First-principles data

[r2SCAN+rVV10] GdInSe2 in R-3m: mean electron mass = 1.10 m_e
[r2SCAN shifted to the HSE06 gap] KNa2AsO4 in Pmn21: onset of direct absorption at 1 per μm = 6.05 eV, theoretical onset above band gap = 0.60 eV, onset of direct absorption at 10 per μm = 6.46 eV, direct absorption at 589 nm = 0.00 per μm, efficiency of an ideal solar cell 0.5 μm thick by direct absorption = 0.0 %
[r2SCAN + SOC] rhombohedral Sn₄GeTe₄Se in R3m, #160: r2SCAN gap with the coupling = 0.11 eV
[r²SCAN] monoclinic PdAsSe in P2₁/c, #14: theoretical band gap = 0.00 eV
[r²SCAN] orthorhombic MgZr₃As₄ in Cmmm, #65 (remark: metallic, and in good metals electrons carry most of the heat): bulk over shear modulus = 1.74, longitudinal sound speed = 5.58 km/s, transverse sound speed = 3.19 km/s, mean sound speed = 3.54 km/s, Debye temperature = 385 K, minimum lattice thermal conductivity = 0.89 W/(m K)
[r2SCAN+U] Rb2NaFeO3 in Cmme: distance to the next valence band of its spin = 0.00 eV
[r2SCAN+rVV10] monoclinic HfP₂S₈ in C2/m, #12: energy of formation = -0.57 eV/atom
[r2SCAN + SOC] triclinic LiTaTe₃O₁₂ in P1, #1: valence spin splitting = 1 meV, conduction spin splitting = 0.00 meV
[r2SCAN+rVV10] C16H12AgClN2O4S in P-1: field gradient Vzz (Cl) = 0.80 ×10²¹ V/m², field gradient's asymmetry (Cl) = 0.45, quadrupole coupling size (Cl) = 1.58 MHz, highest NQR line (Cl) = 0.818 MHz
[r2SCAN+U] rutile manganese difluoride in P4₂/mnm, #136: Neel temperature = 59 K, mean field temperature = 77 K, Curie Weiss temperature = -65 K, magnon bandwidth = 9.0 meV, fastest magnon speed = 2.6 km/s, slowest magnon speed = 2.0 km/s; vs measured: Néel temperature = 67.3 K (polycrystal, heat capacity), Curie-Weiss temperature = -82 K (body-centred tetragonal)
[r2SCAN+U] orthorhombic Fe₃O₂F₂ in Pmma, #51: energy above hull = 57 meV/atom, density = 4.70 g/cm³
[r2SCAN+rVV10] tetragonal PtPb₃Bi in P4₂/mnm, #136: width of hyperbolic range = 0.00 eV, mean interband ε2 from 800 to 2500 nm = 66